Calculated properties

formula	space group	system	method	remark	result
aqueous cleavage of the Ge-O bond of Ge(OH)3-OSiH3 (a cluster model of SiGe's oxide) by HO2⁻ (keeping its O-O bond)	-	3 additional explicit H₂O, etchant at 1 mol L⁻¹, associative reaction path	ωB97M-V/SMD//B3LYP-D4	this method missed its lab check	maximum Gibbs energy rise from the reactants or any minimum to a later transition state at 25 °C 45.5 kJ mol⁻¹; lg(k/s⁻¹) per bond from Eyring theory at 25 °C and c(etchant) = 1 mol/L 4.8; log_10 of the second-order transition-state theory rate constant per bond in M⁻¹ s⁻¹ (25 °C, dilute limit) 8.9
SnNi3	#59	a < b setting	r2SCAN + Boltzmann transport	this method missed its lab check	phonon-limited electrical resistivity along a at 373 K 8.90 uOhm cm; electrical resistivity due to phonon scattering at 373 K, current along b 12.1 uOhm cm; c-axis phonon-limited resistivity at 373 K 9.72 uOhm cm; direction-averaged phonon-limited resistivity at 373 K 10.1 uOhm cm
bare W(110) surface	-	reaction WOCl4 → WOCl* + Cl* + Cl* + Cl* (in which further bonds part too), in-plane cell area 1.13 nm², pressure of the gas 10 Pa	transition-state theory on optB88-vdW//r2SCAN+rVV10	r2SCAN+rVV10 missed its lab check on sticking probabilities; an upper limit; no saddle was found	log10 γ (γ = reaction probability per collision) at 250 °C 0.0
silicon replacing one nickel atom 1.6 Å beneath the NiSi(010) surface terminated by nickel and silicon	-	lattice parameters b < a < c	BEEF-vdW on rescaled rev-vdW-DF2 geometries	the same calculation in rev-vdW-DF2 missed its lab check on pure metals; metastable, as a structure with a displaced host atom lies lower	reaction energy for substituting Si for Ni, consuming solid Si and forming ferromagnetic solid Ni 1.81 eV; segregation energy E_seg with respect to the same type of site at a depth of 5.0 Å (negative if this site is favoured) -0.67 eV
a-SiO2 with CH3 bonded to surface Si at 4.1 groups/nm²	-	Al atom (bonded to O and 2 C, and to O of the surface) of intact adsorbed AlMe2(OiPr), adsorbed at an areal density of 0.69/nm²	HSE06 ΔSCF on r2SCAN+rVV10 geometries	its lab check passed, but had no case like this; one small patch, and a learned potential made the glass; its calibration, in a metal, may not carry over	binding energy Eb of the aluminum 2p3/2 level with respect to the vacuum level of the surface without adsorbates (calibrated to one measured line) 78.48 eV
zircon-type hafnium(IV) silicate	-	Ge-on-Hf substitution, charge -1, spin 1/2, about C2v symmetry, nucleus: Ge with 6 O at 2.07 to 2.20 Å, part of the defect and with the most spin	DD-PBE0 on HSE06 geometries	this charge is never the stable one	net unpaired spin inside the atomic Voronoi polyhedron 0.460 electrons
polar orthorhombic (Pca21) ZrO2 with Er on 6.25% of the cation sites and compensating vacancies on 1.56% of the O sites	-	(001) film at 0% biaxial strain, one quasi-random Zr30Er2O63 cell	DFT (LDA)	not checked against measurements	mean static relative permittivity at constant strain 24.8; ε⊥ (static, normal to the film plane, fixed strain) 27.4; mean electronic dielectric constant 5.41; static relative permittivity εr along the long axis a at constant strain 21.0; static dielectric constant along b at fixed strain 26.2; εcc(0) at fixed strain, c being the polar axis 27.4
amorphous In2O3	-	H atom (neighbours In at 1.90 Å (which has 5 O), In at 2.03 Å (6 O); nearest O at 2.45 and 2.52 Å) at interstitial H (charge -1; as H on metal; nearest metals In at 1.9 Å, In at 2.0 Å, In at 2.8 Å, In at 2.8 Å and In at 3.3 Å)	DFT (r2SCAN)	such values missed their lab check, which had only other elements; a learned potential made the glass; usually not the lowest form at this charge	²H quadrupole coupling constant C_Q 0.046 MHz; EFG asymmetry parameter η 0.29
CHCHC* dissociation to CHC* + CH* on Si-precovered CoSi(100) (Co/Si termination, 16.2 Si adatoms nm⁻²)	-	1.17 nm² surface supercell	rev-vdW-DF2	not checked against measurements; the surface itself rearranges; the layer rearranges into a lower form than its reference; the layer is metastable	ΔE_rxn (species adsorbed separately) -0.58 eV
amorphous mixed oxide of indium, gallium and zinc in the atomic proportions 10:1:1	-	In atom (bonded to 5 O; 3.73 Å from the defect) at an O vacancy holding two H (charge +2; as one H on metal and a hydroxyl; the missing O was bonded to 3 In; nearest metals In at 1.8 Å, In at 2.3 Å, In at 2.3 Å, In at 3.2 Å and In at 3.6 Å)	LAK on r2SCAN geometries	such values missed their lab check, which had only other elements; a learned potential made the glass	¹¹⁵In C_Q 325 MHz
hydrogen-terminated Si(001)-2×1 surface with one germanium atom just beneath the reaction site	-	reaction Si3H8(g) + H* → SiH3* + Si2H6(g) (exchange with a surface group; the molecule's Si atom gives one of its own H atoms to the leaving group, and takes the surface's) at a surface Si atom, surface cell area 2.36 nm²	rev-vdW-DF2//r2SCAN+rVV10	not checked against measurements	binding energy before reaction (negative if bound) -0.45 eV; reaction energy with both reactants and products at infinite separation -0.26 eV; energy change from separated reactants to products still adsorbed on the surface -0.56 eV; desorption energy of the gaseous product 0.30 eV
the reaction Ru(dmpd)2* + H* → Ru(dmpd)* + Hdmpd* on Ru(10-11)	-	Hdmpd: 2,4-dimethyl-1,3-pentadiene, dmpd: 2,4-dimethylpentadienyl	rev-vdW-DF2	this method puts whole depositions too far uphill	ΔE_rxn (species adsorbed separately) -3.82 eV
oxygen interstitial near the heterointerface of an amorphous SiO2 film on amorphous InGaZnO4	-	2.9 Å into the amorphous InGaZnO4 from interface 2, bonded to 2 O + 1 Zn at charge +2, bonded to 1 In + 1 Si + 2 Zn at charge -2	DFT (r2SCAN)	one site in one model; one charge is only metastable; the glass itself may hold the carrier; its depth differs with its charge; the same calculation in HSE06 missed its lab check	+2/+1 CTL referenced to the VBM of amorphous InGaZnO4 -0.22 eV
Hf-doped ZnO (P63mc, 6.25% of Zn sites substituted, 2.6×10²¹ cm⁻³)	-	neutral dopants in a periodic supercell, undoped r2SCAN lattice parameters, without SOC	DFT (r2SCAN)	the same calculation in HSE06 missed its lab check	Fermi energy EF above the valence-band maximum (VBM) 3.357 eV; energy upshift ΔE of the fundamental absorption edge 2.470 eV; optical m* for n-type carriers 0.722 m0; Drude plasma frequency 3.18 eV
indium gallium zinc oxide	#10	Ga vacancy defect, cation-ordered cell, M = 1 μB at charge -2, M = 0 μB at charge -3	DFT (r2SCAN)	one charge is never the lowest (negative U); the same atoms are lower as another defect; less sure for a partly filled level; this method missed its lab check	(2-/3-) CTL above the VBM 0.98 eV; (2-/3-) CTL below the CBM 0.81 eV
silicon (100) surface, 2×1 dimer reconstruction, with one chlorine atom on each dimer atom	-	reaction Cl* + Si2H6 → H* + SiH2(SiH3)Cl, in-plane cell area 1.18 nm², pressure of the gas 10 Pa	transition-state theory on ωB97M-V//r2SCAN+rVV10	r2SCAN+rVV10 missed its lab check on sticking probabilities; a lower, reacted state exists	Arrhenius activation energy for reaction from the adsorbed state (250 °C) 1.51 eV; log10 of the surface reaction rate constant relative to the adsorbed state, k in s⁻¹, T = 250 °C -3.4; log10 of the back-reaction rate constant in s⁻¹ at 250 °C -1.1; log10 γ (γ = reaction probability per collision) at 250 °C -16.6
B at the Σ7 (321)/[-111] symmetric tilt GB in bcc Mo	-	one impurity atom per 0.93 nm²	RPBE	only its sign in r2SCAN was checked against measurements	effect of solute on work of separation, per solute atom, Rice-Wang (positive = cohesion-enhancing, negative = embrittling), without solute rearrangement to other surface sites 0.76 eV
amorphous mixed oxide of indium, gallium and zinc in the atomic proportions 3:1:2	-	O atom (bonded to 1 Ga and 3 Zn; 2.80 Å from the defect) at interstitial H (charge -1; as H on metal; nearest metals Zn at 1.7 Å, In at 2.0 Å, Ga at 2.9 Å, Zn at 2.9 Å and Zn at 3.2 Å)	DFT (r2SCAN)	such values missed their lab check; a learned potential made the glass; usually not the lowest form at this charge	nuclear quadrupole coupling constant C_Q of ¹⁷O -2.52 MHz; EFG asymmetry parameter η 0.83
N(CH3)2 adspecies on the Si termination of NiSi2(111)	-	-	rev-vdW-DF2	-	closest N(ads)–Si(surf) contact 1.74 Å; maximum C–H bond distance in the adsorbate 1.11 Å; maximum C–N bond distance in the adsorbate 1.46 Å
wz-AlN:Li,Si with 2.08% Li and 4.17% Si as percentages of all cation sites	-	zero pressure, one Al45Si2LiN48 SQS	DFT (r2SCAN)	-	ε⊥^S (static, E ⊥ c) 7.87; εzz (static, z ∥ c) at constant strain 9.32
surface reaction HCl_ad → Cl_ad + H_ad on Rh(111) in the presence of 6.0 preadsorbed I per nm²	-	1.01 nm² surface supercell	r2SCAN+rVV10//rev-vdW-DF2	the same calculation in rev-vdW-DF2 missed its lab check on clean surfaces' barriers; the slab's lower magnetic state isn't used; it binds differently on the clean surface; the clean surface's value is doubtful	coverage-induced shift of the transition-state energy from its clean-surface value, both relative to the gas phase 0.08 eV
freestanding HfO2 membrane with (101) faces and 4 cation layers, derived from the polar oIII polymorph (Pca2_1)	-	polar axis along c, 3 H2O adsorbed on each surface and 1 H⁺ transferred from the positive to the negative surface per 36 Å² cell	r2SCAN+rVV10	not checked against measurements	⟨dM–O⟩ for μ_3-O at the positive polar surface 2.08 Å; mean Bader charge of 3-coordinate oxygen at the positively polarised face -1.32 e; average bond length of OH coordinated to 1 cation on the positively polarized surface 1.99 Å; mean Bader charge on OH bonded to 1 cation at the positive polar face -0.67 e; ⟨d(M–OH)⟩ for μ_2-OH on the P+ face 2.18 Å; mean net charge from Bader analysis of OH with 2 cation neighbours on the polarisation's positive face -0.69 e
Ca + Rb system (two neutral atoms in free space)	-	pair energy minus the sum of the isolated-atom energies, lowest state found	scalar-relativistic MP2	not checked against measurements	interaction energy at a separation of 0.4 Å 2601.6 eV; interaction energy at a separation of 0.45 Å 1837.3 eV; interaction energy at a separation of 0.5 Å 1337.3 eV; interaction energy at a separation of 0.6 Å 773.8 eV; interaction energy at a separation of 0.7 Å 487.8 eV; interaction energy at a separation of 0.8 Å 320.3 eV
4H-carborundum	-	Zn-on-Si substitution, 4H polytype, charge +1, spin 3/2, on the hexagonal site of Si, about C3v symmetry, nucleus: Si with 4 C at 1.87 to 1.88 Å, 1.87 Å from the atom with the most spin, mean of 3 alike	PBEsol on HSE06 geometries	-	net unpaired spin inside the atomic Voronoi polyhedron 0.011 electrons